Calculated properties

Crystal; Symmetry; Method; Remark; Result
Pb₂CdSnSe₄; R3m, no. 160; vdW-DF-cx; doubtful: the gap is so narrow that the bands may be inverted; effective mass of electrons 0.13 m0
ZrHfNbN₃; P3m1, no. 156; HSE03; -; lowest zone-center optical phonon frequency (negative if imaginary) 125.3 1/cm
InGaAlP₃; C222₁, no. 20; DFT (PBEsol); -; compression modulus 79 GPa
Au5SiP; P4/mmm; BLYP; -; calculated VBM–CBM gap 0.00 eV